Calculated properties

LaScPd$_2$ [P4/mmm] | DFT (r2SCAN) | states at the Fermi level: 0.92 per eV per atom
La$_5$Pt$_5$Au$_2$ [C2/m] | DFT (r2SCAN) | states at the Fermi level: 0.56 per eV per atom
Hf4GeC2 [Cmcm] | DFT (r2SCAN) | states at the Fermi level: 0.33 per eV per atom
K$_2$Cu$_2$CrTe$_4$ [C2/m] | r2SCAN+rVV10 | states at the Fermi level: 0.27 per eV per atom
Bi$_4$CoFe$_3$O$_8$(AsO$_4$)$_4$ [P-1] | r2SCAN+U | states at the Fermi level: 0.13 per eV per atom
AgTe$_2$Se [I4mm] | r2SCAN+rVV10 | states at the Fermi level: 0.28 per eV per atom
BaPt2Al [R-3m] | DFT (r2SCAN) | states at the Fermi level: 0.37 per eV per atom
CuAl [P-6m2] | DFT (r2SCAN) | states at the Fermi level: 0.21 per eV per atom